First-principles data

When a Si dangling bond (backed by three N) after H addition, near the interface of Si₃N₄ on the polar faces of GaN (5.1 Å from the N-face GaN (0001̄) interface (interface 2) into the amorphous Si₃N₄) is calculated with DFT-HSE06 (remark: one site in one model; shallow levels aren't counted; a lower structure may be missing; a form with H as a separate proton is probably lower), the stable charge across the gap of GaN is 0.00 e.